Simulation summary

We ran DD-RSH-CAM on the Ru_i defect in InAl3As4 (indium aluminum arsenide) [P-43m] (chemically ordered alloy) (remark: a lower state may be missing; less sure for a partly filled d or f shell; this method missed its lab check) and found that its (+2/+1) double donor level above the valence band is 0.36 eV, its (+2/+1) double donor level below the conduction band is 1.90 eV, its (+1/0) donor level above the valence band is 0.79 eV and its (+1/0) donor level below the conduction band is 1.47 eV.
When the P_N defect in wurtzite aluminum nitride (total magnetization (μB): 1 for q = +1, 0 for q = 0) is calculated with DD-r2SCAN + one-dimensional multiphonon theory with HSE06 coupling (remark: from an extrapolated curve; depends on where the coupling is taken; such values missed their lab check badly, and real capture can be far faster), the σp(T = 300 K) for direct multiphonon capture of a hole at a defect of charge 0 is 1.8e-15 cm².
When wurtzite ZnO doped with 8.33% Cd on the cation sites (film orientation (0001), +3% biaxial strain, Zn44Cd4O48 simulation cell, one quasi-random structure) is calculated with r²SCAN (remark: the same calculation in r2SCAN+rVV10 missed its lab check), the ε∞ perpendicular to c is 4.59 and the out-of-plane optical dielectric constant (parallel to c) is 4.52.
We ran r2SCAN+rVV10 on polar orthorhombic (Pca21) HfO2 with N on 1.56% of the anion sites and H on 1.56% of the anion sites (stress-free, Hf32O62NH cell, lowest unconstrained path found for polarization reversal in 32 formula units) (remark: not checked against measurements) and found that its ferroelectric switching barrier is 55.4 meV per formula unit.
We ran r²SCAN on Sc impurity in the Σ17 (410)/[001] symmetrical tilt grain boundary of fcc Cu (1 solute atom per 0.79 nm²) (remark: only its sign was checked against measurements) and found that its Rice-Wang ΔW_sep per solute, most favorable free-surface site on either side of the fracture (< 0 embrittling) is 0.73 eV and its work of separation with solute minus that without, per area (solute at the most stable site of either fracture surface) is 0.15 J/m^2.
We ran r²SCAN on an O atom (bonded to 4 In at 2.10 to 2.45 Å) in amorphous In2O3 (defect-free, melt-quenched sample 5) (remark: such values missed their lab check; a learned potential made the glass) and found that its nuclear quadrupole coupling constant C_Q of ¹⁷O is -3.54 MHz and its asymmetry ηQ of the quadrupole coupling tensor is 0.58.
When gaseous Ga(O2CH) (name: (formato)gallium) is calculated with binary-encounter-Bethe (BEB) theory on Hartree-Fock orbitals with an ωB97M-V threshold (remark: this method missed its lab check), the σ_max (total electron-impact ionization) is 7.36 Å².
We ran LC-ωPBE-D3(BJ)/SMD//B3LYP-D4 on the aqueous cleavage of the Sn-O bond of Sn(OH)3-OSn(OH)3 (a cluster model of SnO2) by H2PO4⁻ (3 further explicit waters, etchant at 1 mol/L, a path on which the metal first binds the new group) (remark: this method missed its lab check; includes the metal's uptake of water; the metal may hold too few waters; forms with a further bridge, which can be much lower, were left out) and found that its ΔG of the reactant complex vs. separated reactants (25 °C) is -91.8 kJ/mol, its Gibbs free energy of the first transition state (Sn-O bond formation) relative to the separated reactants at 25 °C is -83.8 kJ/mol, its free energy at 25 °C of the intermediate with the bond unbroken and a new non-aqua ligand on the metal centre, relative to the isolated reactants is -125.7 kJ/mol and its relative Gibbs energy of the post-reaction complex (25 °C, separated reactants as zero) is -87.7 kJ/mol.